CsLiSi2O5 [P21] | r2SCAN | energy offset between the first and second valence bands: 0.03 eV
Pd12Cu3Au [P4/mmm] | r2SCAN | average net Bader charge per Pd atom: -0.07 e | average net Bader charge per Cu atom: 0.31 e | average net Bader charge per Au atom: -0.16 e